Calculated properties

At the DFT (LDA) level, the (110) surface of NbMo in I41/amd (4.5 Å film) shows a surface energy of 2.9 J/m2.
At the DFT-PBEsol level, In4AgNi(100) in I422 (t_film = 10.0 Å) shows a surface energy of 0.7 J/m2.
According to RPBE, the (001) surface of W2MoSiGe5 in C2 (6.7 Å film) (remark: doubtful: it includes the strain energy of another functional's geometry) has a surface energy of 1.1 J/m2.
At the PET-OMat-S (machine-learned potential) level, Au4Pd(001) in C2/m (t_film = 6.0 Å) shows a surface energy of 0.9 J/m2.
According to AM05, Ni2Al3(10-11) in R-3m (t_film = 9.5 Å) has a surface energy of 1.8 J/m2.
According to MACE-MPA-0 (machine-learned potential), Co2BaAs2(101) in I4/mmm (t_film = 7.3 Å) has a surface energy of 0.9 J/m2.
At the RPBE level, Al2GaSbAs2(100) in I-4m2 (t_film = 4.2 Å) (remark: doubtful: it includes the strain energy of another functional's geometry) shows a surface energy of 0.4 J/m2.
At the PBE+D3 level, fcc Ag(111) (t_film = 16.4 Å) (remark: doubtful: it includes the strain energy of another functional's geometry) shows a surface energy of 1.4 J/m2. When Ag (Fm-3m) is measured, the mean surface energy is 1.14 J/m² (crystal-vapour).
According to MACE-MPA-0 (machine-learned potential), the (11-20) surface of Ba2PCl in R-3m (9.1 Å film) has a surface energy of 0.6 J/m2.
According to DFT-PBEsol, N-phase NbNaO3(11-20) (t_film = 8.1 Å) (remark: doubtful: it includes the strain energy of another functional's geometry) has a surface energy of 1.2 J/m2.
At the DFT-PBE level, PdSe(11-20) in P63/mmc (t_film = 5.7 Å) (remark: doubtful: it includes the strain energy of another functional's geometry) shows a surface energy of 0.5 J/m2.
At the PET-OMat-S (machine-learned potential) level, FeCo(11-20) in R-3m (t_film = 5.0 Å) shows a surface energy of 2.4 J/m2.
At the TPSS level, the (001) surface of rock-salt PbTe in Fm-3m (16.1 Å film) (remark: doubtful: it includes the strain energy of another functional's geometry) shows a surface energy of 0.2 J/m2.
At the DFT-PBEsol level, IrMn3(10-10) in P63/mmc (t_film = 8.9 Å) (remark: doubtful: it includes the strain energy of another functional's geometry) shows a surface energy of 3.1 J/m2.
According to PET-OMat-S (machine-learned potential), T′-CuLa2O4(100) (t_film = 4.0 Å) has a surface energy of 0.9 J/m2.
According to DFT (r2SCAN), Pt2GeSi(010) in P21/m (t_film = 7.3 Å) (remark: doubtful: it includes the strain energy of another functional's geometry) has a surface energy of 1.4 J/m2.
According to DFT (LDA), the (001) surface of In in I4/mmm (11.3 Å film) (remark: doubtful: it includes the strain energy of another functional's geometry) has a surface energy of 0.6 J/m2. As measured, In (I4/mmm) has a mean surface energy of 0.63 J/m² (generally measured just below the melting point).
At the DFT (r2SCAN) level, the (010) surface of TaNbAsP in Imm2 (6.8 Å film) (remark: doubtful: it includes the strain energy of another functional's geometry) shows a surface energy of 2.5 J/m2.
At the PBEsol+D3 level, SnCu3(0001) in P63/mmc (t_film = 4.3 Å) (remark: doubtful: it includes the strain energy of another functional's geometry) shows a surface energy of 1.6 J/m2.
At the DFT-PBE level, MoTaN2(10-10) in P-3m1 (t_film = 9.9 Å) (remark: doubtful: it includes the strain energy of another functional's geometry) shows a surface energy of 2.0 J/m2.
According to PET-OMAD-S (machine-learned potential), rocksalt HfC(001) (t_film = 20.9 Å) has a surface energy of 1.9 J/m2. Measurements on HfC (phase not stated) find a mean surface energy of 2.13 J/m² (1723 K, multiphase equilibrium).
According to DFT-PBEsol, gamma-CuTi(001) (t_film = 17.5 Å) has a surface energy of 2.7 J/m2.
According to optB88-vdW, NbS(11-20) in P-6m2 (t_film = 8.2 Å) has a surface energy of 1.5 J/m2.
At the DFT (LDA) level, AlGaNP(11-20) in P3m1 (t_film = 5.2 Å) (remark: doubtful: it includes the strain energy of another functional's geometry) shows a surface energy of 0.9 J/m2.
According to DFT-PBEsol, the (001) surface plane of arsenopyrite (FeAsS) (t_film = 5.3 Å) (remark: doubtful) has a surface energy of 1.2 J/m2.
According to PET-OMat-S (machine-learned potential), WZrHfN3(010) in Imm2 (t_film = 4.5 Å) has a surface energy of 0.9 J/m2.
At the DFT-PBE level, Na3As-type Rb3As(0001) (t_film = 10.9 Å) shows a surface energy of 0.2 J/m2.
According to DFT (r2SCAN), SnCu2Ag(001) in Cmcm (t_film = 6.6 Å) has a surface energy of 0.9 J/m2.
At the DFT (LDA) level, AlCuNi(110) in I4mm (t_film = 8.2 Å) (remark: doubtful: it includes the strain energy of another functional's geometry) shows a surface energy of 2.0 J/m2.
At the DFT (r2SCAN) level, NiMnAs(110) in F-43m (t_film = 4.0 Å) (remark: doubtful: it includes the strain energy of another functional's geometry) shows a surface energy of 1.4 J/m2.
At the DFT-PBE level, Pb5Se4Te(100) in C2/m (t_film = 12.6 Å) (remark: doubtful: it includes the strain energy of another functional's geometry) shows a surface energy of 0.3 J/m2.
According to r2SCAN+rVV10, PdAsSe(110) in P213 (t_film = 8.6 Å) (remark: doubtful: it includes the strain energy of another functional's geometry) has a surface energy of 1.0 J/m2.